According to DFT-r2SCAN, ScAl3 (No. 221) (L12 structure, P = 8 GPa held constant, [100] uniaxial tension, other stresses relaxed, stress and strain zeroed at the hydrostatic state) (remark: past the first instability in r2SCAN) has an interatomic distance for the most elongated Al–Al neighbor pair under 47.5% tensile strain of 3.489 Å.